DFT results

According to DFT (PBE), a (001) slab of CoWP (space group #62) (13.5 Å slab) has a WF of 4.34 eV.
At the DFT-LDA level, a (010) slab of ordered Ga₀.₂₅Al₀.₇₅As₀.₇₅Sb₀.₂₅ (space group #8) (8.1 Å slab) shows an average nearest-neighbour interatomic distance of 2.448 Å, a distance between the top and bottom atomic planes of the slab of 7.006 Å and a shortest interatomic distance of 2.402 Å.
At the DFT (PBE) level, a (001) slab of rock salt silver chloride (5.6 Å slab) shows an electron affinity χ of 4.43 eV. Experimentally, AgCl (Fm-3m) has an electron affinity of 3 eV.
At the DFT (PBE) level, the (001) surface of Ta2WSi6 (space group C222) (6.5 Å film) (remark: doubtful: it includes the strain energy of another functional's geometry) shows a surface formation energy of 2.30 J/m^2.